According to PBE, the (11$\bar{2}$0) facet of SnGeSeTe in R3m (6.4 Å film) has an ionization energy of 4.7 eV.
At the PBEsol level, the (010) facet of NaCoF$_4$ in Cmmm (14.2 Å film) shows an ionization energy of 7.2 eV.
According to LDA, the (110) surface of Pb2SeTe in P4mm (6.3 Å film) has an ionization energy of 4.7 eV.
According to PBE+D3, the (11-20) surface of CaZn2As2 in P-3m1 (6.3 Å film) has an ionization energy of 4.3 eV.